Simulation summary

| Compound | Symmetry | System | Theory | V/N [Å³/atom] |
|---|---|---|---|---|
| Y3Au2Ga | P4/mmm | - | LDA | 21.6 |
| Ge4Mg2S3Se3 | Cm | - | MACE-MPA-0 (machine-learned potential) | 21.6 |
| Al3InZn | Cm | - | PBEsol | 19.1 |
| Hf2S4SeSnTe | Cm | - | r²SCAN+D3(BJ) | 25.6 |
| Ca2O8SnTi2 | C2/m | - | MACE-MPA-0 (machine-learned potential) | 13.3 |
| AlAs4Ga5N2 | P3m1 | - | PBEsol | 18.7 |
| CuNiRu2 | Pmm2 | - | MACE-MPA-0 (machine-learned potential) | 12.8 |
| AuSbSn | P3m1 | - | HSE12s | 24.8 |
| Co3Cs2KSe6 | C2/m | - | PET-OMat-S (machine-learned potential) | 23.6 |
| Ag3AuLa2 | Pmm2 | - | HSE06 | 25.1 |
| Al3AsGaP3 | Pmm2 | - | optB88-vdW | 21.4 |
| BIn4N4Sb | R3m | under 3 GPa | r2SCAN | 16.1 |